Computed values

| compound | case | theory | remark | Cu-C distance in the transition state (breaking bond) [Å] | net Bader charge on the adsorbate in the transition state [e] | zero-point correction to the forward barrier [eV] |
|---|---|---|---|---|---|---|
| the reaction Cu(CF3C(O)CC(CF3)O)(hfac)* → Cu(hfac)* + CF3C(O)CC(CF3)O* on Al-terminated θ-CuAl2(001) | hfac: hexafluoroacetylacetonate | rev-vdW-DF2 | the saddle has no imaginary mode on a rigid slab; the surface itself rearranges; further bonds break past the saddle | 2.28 | -4.42 | 0.02 |